Simulation summary

| Compound | Symmetry | System | Functional | Remark | Result |
|---|---|---|---|---|---|
| (0001) Ti2VMo2 surface | R-3m | 4.5 Å film | GAM | - | workfunction 3.4 eV |
| BaCaAsF | - | (101) film, about 8 Å thick (on the ordered crystal's own axes), with Cd for the outermost Ca | DFT-HSE06 | - | calculated energy band gap 1.9 eV |
| Cd8S3Se5 | P3m1 | antimony substituting for selenium (site 2 of 5), 1 in 15 | DFT-r2SCAN | - | ΔE_sub 2.5 eV |
| NbCoTe2 | P3m1 | neutral niobium on the tellurium site (4-fold site), 36-atom cell, from the pure elements | DFT (LDA) | doubtful: it includes the strain energy of another functional's geometry | formation enthalpy 5.1 eV |
| (001) Pt2Cu surface | I4/mmm | 11.2 Å film | DFT-r2SCAN | - | workfunction 5.7 eV |
| VMoSb4 | Cm | arsenic substituting for antimony (next to 2 Mo, 3 Sb and 1 V), 1 in 24 | DFT-PBEsol | - | ΔE_sub -0.4 eV |
| (110) CaY4Rh5 surface | P4/mmm | 7.2 Å film | PET-OMat-S (machine-learned potential) | - | γ_surf 1.2 J/m² |
| Y9ZnGa2 | Cmmm | - | DFT-PBEsol | - | enthalpy of formation -0.3 eV/atom |
| Fe4CoNi15 | P4/mmm | - | EAM (force field) | - | K0 164 GPa |
| La4Bi2AsN2 | C2/m | antimony substituting for bismuth, 1 in 6 | optPBE-vdW | doubtful: it includes the strain energy of another functional's geometry | ΔE_sub -0.2 eV |
| TiMn2Sb | Fm-3m | bismuth substituting for antimony, 1 in 8 | DFT-PBEsol | - | lattice constant a 6.010 Å; doped-site bond distance d_avg, averaged over the 8 nearest neighbours 2.638 Å; ΔV/V (per-atom volumes) 0.777 % |
| β-KP2BiSe6 | - | neutral selenium on the bismuth site, 40-atom cell | DFT-HSE06 | - | calculated widest band gap in the vicinity of the Fermi level 1.308 eV; calculated energy gap between occupied and unoccupied states 0.972 eV; total magnetization of the cell 1 μ_B; highest spin moment of any atom 0.256 μ_B |
| BaNi4O8 | R-3m | boron substituting for oxygen (site 1 of 2), 1 in 16 | DFT-r2SCAN | - | DOS within ~0.4 eV of EF 0.172 states/eV per atom; spin polarisation near the Fermi level 61.46 %; total magnetization of the cell 9 μ_B; highest spin moment of any atom 1.556 μ_B |
| K4Re2OCl10 | Fmmm | W substituting for Re, 1 in 4 | MS1 | not the ground state | total magnetization of the cell 5 μ_B; highest spin moment of any atom 1.682 μ_B |
| InSbSe3 | - | neutral selenium-site vacancy (next to 3 In and 3 Sb) in a sheet, 20-atom cell | HSEsol | - | calculated widest band gap in the vicinity of the Fermi level 0.897 eV; calculated energy gap between occupied and unoccupied states 0.897 eV |
| K2LiBO3 | P1 | nitrogen substituting for oxygen (site 3 of 3), 1 in 18 | DFT-PBEsol | - | ΔE_sub 5.1 eV |
| Li2Mg2BiAs | P-4m2 | - | mTASK | - | calculated energy band gap 1.7 eV |
| (010) Mg2Y3Au3Zn surface | Amm2 | 19.5 Å film | DFT-HSE06 | - | DOS within ~0.2 eV of EF 0.672 states/eV per atom |
| SnSi3C2Ge2 | Fmm2 | (110) surface, 12.3 Å film | DFT-r2SCAN | - | average nearest-neighbor distance 2.042 Å; separation of the film's two opposite outermost atomic planes 12.72 Å; minimum atomic pair distance r_min 1.831 Å |
| (11-20) BaCa2Br6 surface | P-31m | 3.7 Å film | WC | - | EA 2.4 eV |
| Ga3AlP3As | Pm | mercury substituting for aluminum, 1 in 4 | DFT-r2SCAN | - | calculated widest band gap in the vicinity of the Fermi level 1.482 eV; calculated energy gap between occupied and unoccupied states 0.000 eV |
| Ni2AuGa | - | (100) film, about 9 Å thick (on the ordered crystal's own axes), with Pd for the outermost Ni | DFT-r2SCAN | - | DOS within ~0.2 eV of EF 0.465 states/eV per atom |
| (100) Hf2PtGa2 surface | C2/m | 9.0 Å film | DFT-r2SCAN | - | average nearest-neighbor distance 2.646 Å; separation of the film's two opposite outermost atomic planes 8.075 Å; minimum atomic pair distance r_min 2.507 Å |
| Bi2Si3O9 | P63/m | W substituting for Si, 1 in 6 | DFT-PBEsol | - | total magnetization of the cell 2 μ_B |
| Ca3Cu7Mg2 | R-3m | - | N12 | - | calculated energy band gap 0.0 eV |
| NaCuClI | P3m1 | neutral chlorine on the iodine site, 36-atom cell | GW (G0W0 from PBEsol) | - | calculated widest band gap in the vicinity of the Fermi level 2.659 eV; calculated energy gap between occupied and unoccupied states 2.659 eV |
| Tl6SBr4 | P4/mnc | Pb substituting for Tl (site 1 of 2), 1 in 24 | r2SCAN+rVV10 | doubtful | total magnetization of the cell 0.500 μ_B; highest spin moment of any atom 0.038 μ_B |
| Sc3RuGa3Ge2 | P31m | neutral gallium on the germanium site, 54-atom cell | DFT-PBEsol | - | DOS within ~0.4 eV of EF 0.350 states/eV per atom |
| orthorhombic MgGeN2 | - | gold substituting for magnesium, 1 in 8 | r2SCAN+rVV10 | - | total magnetization of the cell 1 μ_B; highest spin moment of any atom 0.312 μ_B |
| (11-20) YbHg2 surface | P6/mmm | 9.7 Å film | HSE03 | doubtful | DOS within ~0.2 eV of EF 0.650 states/eV per atom |
| Sr2MnCu3Ge4 | C222 | - | DFT-PBEsol | - | DOS within ~0.4 eV of EF 0.417 states/eV per atom; spin polarisation near the Fermi level 14.10 %; highest spin moment of any atom 3.112 μ_B |
| Mg2Cd2Te3S | Cm | - | DFT-HSE06 | - | directionally averaged hole effective mass (harmonic mean) 0.387 mₑ |